According to B3LYP-D4/C-PCM, the sixth transition state in the aqueous cleavage of the Si-N bond of Si(OSiH3)2(NH2)-NHSiH3 (a cluster model of silicon oxynitride) by water (helped by H3PO4) (3 further explicit waters, etchant at 1 mol/L, associative path; at this point: Si-N breaks) has a r(Si–N_leaving) of 2.503 Å and a modulus of the imaginary frequency ωi of 165 cm-1.
According to LAK on r²SCAN geometries, an O atom (bonded to 2 Ga and 1 Zn; to 1 In and 2 Ga without the defect; 2.55 Å from the defect) at interstitial H (charge +1; as a hydroxyl; nearest metals In at 2.5 Å, In at 2.6 Å, Zn at 2.7 Å, In at 2.8 Å and Zn at 2.8 Å) in amorphous In-Ga-Zn-O (In:Ga:Zn = 1:1:2) (remark: such values missed their lab check; a learned potential made the glass) has a nuclear quadrupole coupling constant C_Q of ¹⁷O of -3.91 MHz.